| Crystal | Space group | Functional | Result |
|---|---|---|---|
| C6H10N20O6 | P-1 | r2SCAN+rVV10 | Bader volume averaged over C sites 5.3 Å³; Bader volume averaged over H sites 2.8 Å³; Bader volume averaged over O sites 15.2 Å³; Bader volume averaged over N sites 12.3 Å³ |
| Cs$_2$AgCeI$_6$ | Fm-3m, no. 225 | r2SCAN+U | Bader volume averaged over Cs sites 45.7 Å³; Bader volume averaged over Ag sites 20.6 Å³; Bader volume averaged over Ce sites 22.1 Å³; Bader volume averaged over I sites 54.1 Å³ |
| orthorhombic GdBCO | - | r2SCAN | Bader volume averaged over Ba sites 21.8 Å³; Bader volume averaged over Gd sites 13.6 Å³; Bader volume averaged over Cu sites 10.5 Å³; Bader volume averaged over O sites 12.1 Å³ |
| NaTlPaCl$_6$ | P-31c, no. 163 | r2SCAN+rVV10 | Bader volume averaged over Na sites 9.1 Å³; Bader volume averaged over Tl sites 32.7 Å³; Bader volume averaged over Pa sites 19.7 Å³; Bader volume averaged over Cl sites 35.8 Å³ |
| Ag4(SO4)Te | P213 | r2SCAN | Bader volume averaged over Ag sites 19.0 Å³; Bader volume averaged over Te sites 29.8 Å³; Bader volume averaged over S sites 3.6 Å³; Bader volume averaged over O sites 14.4 Å³ |
| Mg$_5$ZrPd$_4$ | P4/mmm, no. 123 | r2SCAN | Bader volume averaged over Mg sites 5.9 Å³; Bader volume averaged over Zr sites 33.0 Å³; Bader volume averaged over Pd sites 27.0 Å³ |
| ScIrGaAl$_4$ | P4/mmm, no. 123 | r2SCAN | Bader volume averaged over Sc sites 11.5 Å³; Bader volume averaged over Ir sites 41.2 Å³; Bader volume averaged over Ga sites 24.4 Å³; Bader volume averaged over Al sites 10.3 Å³ |
| ScTi$_2$Mo | P4/mmm, no. 123 | r2SCAN | Bader volume averaged over Sc sites 15.0 Å³; Bader volume averaged over Ti sites 16.8 Å³; Bader volume averaged over Mo sites 25.5 Å³ |
| VFeZn | I4mm, no. 107 | r2SCAN | Bader volume averaged over V sites 11.1 Å³; Bader volume averaged over Fe sites 14.0 Å³; Bader volume averaged over Zn sites 14.3 Å³ |
| Mg2Pd3Al9 | C2/c | r2SCAN | Bader volume averaged over Mg sites 6.5 Å³; Bader volume averaged over Pd sites 33.9 Å³; Bader volume averaged over Al sites 12.7 Å³ |
| Mg$_2$ZnGa$_3$ | Fmmm, no. 69 | r2SCAN | Bader volume averaged over Mg sites 6.7 Å³; Bader volume averaged over Zn sites 21.1 Å³; Bader volume averaged over Ga sites 24.3 Å³ |
| V2Fe3Ge | P63/mmc | r2SCAN | Bader volume averaged over V sites 11.6 Å³; Bader volume averaged over Fe sites 12.8 Å³; Bader volume averaged over Ge sites 16.1 Å³ |
| Pd$_2$MnIn | P4/mmm, no. 123 | r2SCAN | Bader volume averaged over Pd sites 18.7 Å³; Bader volume averaged over Mn sites 12.1 Å³; Bader volume averaged over In sites 15.7 Å³ |
| cubic CsPbBr3 | Pm-3m | r2SCAN+rVV10 | Bader volume averaged over Cs sites 45.4 Å³; Bader volume averaged over Pb sites 23.7 Å³; Bader volume averaged over Br sites 43.8 Å³ |
| La$_2$Pd$_3$Si | Fmmm, no. 69 | r2SCAN | Bader volume averaged over La sites 22.0 Å³; Bader volume averaged over Pd sites 24.1 Å³; Bader volume averaged over Si sites 19.2 Å³ |
| VW$_4$Mo | P-3m1, no. 164 | r2SCAN | Bader volume averaged over V sites 10.2 Å³; Bader volume averaged over W sites 16.8 Å³; Bader volume averaged over Mo sites 15.3 Å³ |
| La$_2$YMg$_2$ | Cmmm, no. 65 | r2SCAN | Bader volume averaged over La sites 35.6 Å³; Bader volume averaged over Y sites 23.6 Å³; Bader volume averaged over Mg sites 29.4 Å³ |
| CePd2Sn4 | Cmcm, no. 63 | r2SCAN | Bader volume averaged over Ce sites 23.1 Å³; Bader volume averaged over Pd sites 20.2 Å³; Bader volume averaged over Sn sites 24.4 Å³ |
| SrCoGe$_2$ | R-3m, no. 166 | r2SCAN | Bader volume averaged over Sr sites 19.5 Å³; Bader volume averaged over Co sites 16.2 Å³; Bader volume averaged over Ge sites 22.4 Å³ |
| Li8ZrO6 | R-3 | r2SCAN | Bader volume averaged over Li sites 2.9 Å³; Bader volume averaged over Zr sites 10.0 Å³; Bader volume averaged over O sites 16.6 Å³ |
| Mg9InSn2 | P4/mmm | r2SCAN | Bader volume averaged over Mg sites 10.4 Å³; Bader volume averaged over In sites 56.7 Å³; Bader volume averaged over Sn sites 57.5 Å³ |
| C$_{15}$H$_{17}$NO$_4$ | P-1, no. 2 | r2SCAN+rVV10 | Bader volume averaged over C sites 9.8 Å³; Bader volume averaged over H sites 5.0 Å³; Bader volume averaged over O sites 15.9 Å³; Bader volume averaged over N sites 13.1 Å³ |
| LiCe$_2$Ag$_3$S$_6$ | C2/m, no. 12 | r2SCAN | Bader volume averaged over Li sites 4.0 Å³; Bader volume averaged over Ag sites 18.8 Å³; Bader volume averaged over Ce sites 18.3 Å³; Bader volume averaged over S sites 25.8 Å³ |
| HfZr$_2$Pd$_9$ | P4/mmm, no. 123 | r2SCAN | Bader volume averaged over Hf sites 12.4 Å³; Bader volume averaged over Zr sites 12.5 Å³; Bader volume averaged over Pd sites 17.1 Å³ |